gaseous ZnEt(SMe), name: ethyl(methanethiolato)zinc by binary-encounter-Bethe (BEB) theory on G0W0 levels//ωB97X-D3(BJ) (remark: not checked against measurements) → electron energy at the ionization cross section maximum 71 eV
gaseous GeMe3(SMe), name: (methanethiolato)trimethylgermane by binary-encounter-Bethe (BEB) theory on G0W0 levels//ωB97X-D3(BJ) (remark: not checked against measurements) → electron energy at the ionization cross section maximum 66 eV
gaseous SnH3(OSiMe3), name: trihydrido(trimethylsiloxo)tin by binary-encounter-Bethe (BEB) theory on G0W0 levels//ωB97X-D3(BJ) (remark: not checked against measurements) → electron energy at the ionization cross section maximum 70 eV
gaseous Zn(NEtMe), name: (ethylmethylamido)zinc by binary-encounter-Bethe (BEB) theory on G0W0 levels//ωB97X-D3(BJ) (remark: not checked against measurements) → electron energy at the ionization cross section maximum 76 eV
gaseous GeOI2, name: diiodooxogermanium by binary-encounter-Bethe (BEB) theory on G0W0 levels//ωB97X-D3(BJ) (remark: not checked against measurements) → electron energy at the ionization cross section maximum 62 eV
gaseous BHF, name: fluorohydridoboron by binary-encounter-Bethe (BEB) theory on G0W0 levels//ωB97X-D3(BJ) (remark: not checked against measurements) → electron energy at the ionization cross section maximum 88 eV
gaseous 2-C4F8, name: (E)-octafluoro-2-butene by binary-encounter-Bethe (BEB) theory on G0W0 levels//ωB97X-D3(BJ) (remark: not checked against measurements) → electron energy at the ionization cross section maximum 117 eV
gaseous BMe2(CH2SiMe3), name: dimethyl(trimethylsilylmethyl)borane by binary-encounter-Bethe (BEB) theory on G0W0 levels//ωB97X-D3(BJ) (remark: not checked against measurements) → electron energy at the ionization cross section maximum 69 eV
gaseous GeMe2F2, name: difluorodimethylgermane by binary-encounter-Bethe (BEB) theory on G0W0 levels//ωB97X-D3(BJ) (remark: not checked against measurements) → electron energy at the ionization cross section maximum 88 eV
gaseous BH2(SiH3), name: (silyl)borane by binary-encounter-Bethe (BEB) theory on G0W0 levels//ωB97X-D3(BJ) (remark: not checked against measurements) → electron energy at the ionization cross section maximum 60 eV
gaseous ZnH2, name: zinc dihydride by binary-encounter-Bethe (BEB) theory on G0W0 levels//ωB97X-D3(BJ) (remark: not checked against measurements) → electron energy at the ionization cross section maximum 78 eV
gaseous Zn(OEt), name: ethoxozinc by binary-encounter-Bethe (BEB) theory on G0W0 levels//ωB97X-D3(BJ) (remark: not checked against measurements) → electron energy at the ionization cross section maximum 83 eV
gaseous SnCl2, name: tin dichloride by binary-encounter-Bethe (BEB) theory on G0W0 levels//ωB97X-D3(BJ) (remark: not checked against measurements) → electron energy at the ionization cross section maximum 61 eV
gaseous CHCl2I, name: dichloroiodomethane by binary-encounter-Bethe (BEB) theory on G0W0 levels//ωB97X-D3(BJ) (remark: not checked against measurements) → electron energy at the ionization cross section maximum 64 eV
gaseous InF(NH2), name: amidofluoroindium by binary-encounter-Bethe (BEB) theory on G0W0 levels//ωB97X-D3(BJ) (remark: not checked against measurements) → electron energy at the ionization cross section maximum 90 eV
gaseous InMe2(OAc), name: (acetato)dimethylindium by binary-encounter-Bethe (BEB) theory on G0W0 levels//ωB97X-D3(BJ) (remark: not checked against measurements) → electron energy at the ionization cross section maximum 80 eV